According to DFT (r2SCAN), an O atom (bonded to 2 Ga and 2 Zn; 3.60 Å from the defect) at an O vacancy holding one H (charge +1; as H on metal; the missing O was bonded to 1 In and 2 Zn; nearest metals Zn at 1.9 Å, Zn at 1.9 Å, In at 2.8 Å, Ga at 3.2 Å and Ga at 3.4 Å) in a-InGaZnO (In:Ga:Zn = 1:1:2) (remark: such values missed their lab check; a learned potential made the glass) has an oxygen-17 quadrupolar coupling C_Q of -1.35 MHz and an asymmetry parameter η of the electric field gradient tensor of 0.57. At the DFT (r2SCAN) level, an O atom (bonded to 2 In and 2 Ga at 1.93 to 2.26 Å) in a-InGaZnO (In:Ga:Zn = 2:3:1) (pristine, quenched model 5) (remark: such values missed their lab check; a learned potential made the glass) shows an oxygen-17 quadrupolar coupling C_Q of 2.41 MHz and an asymmetry parameter η of the electric field gradient tensor of 0.87. At the LAK on r²SCAN geometries level, an O atom (bonded to 1 In, 1 Ga and 1 Zn; 2.70 Å from the defect) at an O vacancy holding one H (charge +1; as H on metal; the missing O was bonded to 2 In, 1 Ga and 1 Zn; nearest metals In at 2.0 Å, Zn at 2.1 Å, In at 2.4 Å, Ga at 3.0 Å and Ga at 3.3 Å) in a-InGaZnO (In:Ga:Zn = 1:3:2) (remark: such values missed their lab check; a learned potential made the glass) shows an oxygen-17 quadrupolar coupling C_Q of 4.26 MHz. At the DFT (r2SCAN) level, an O atom (bonded to 3 In and 1 Ga; 2.93 Å from the defect) at interstitial H (charge -1; as H on metal; nearest metals In at 1.8 Å, In at 2.1 Å, In at 2.8 Å, Ga at 3.1 Å and In at 3.2 Å) in a-InGaZnO (In:Ga:Zn = 2:1:1) (remark: such values missed their lab check; a learned potential made the glass; usually not the lowest form at this charge) shows an oxygen-17 quadrupolar coupling C_Q of -1.99 MHz and an asymmetry parameter η of the electric field gradient tensor of 0.70.